Calculated properties

monoclinic RuRh intermetallic (C2), +1% biaxial strain in the (010) plane
functional: PET-OMAD-S (machine-learned potential)
average volume per atom: 14 Å3/atom

Pb2MoO5 (C2/m)
functional: PBEsol
effective mass of electrons: 1.07 m_e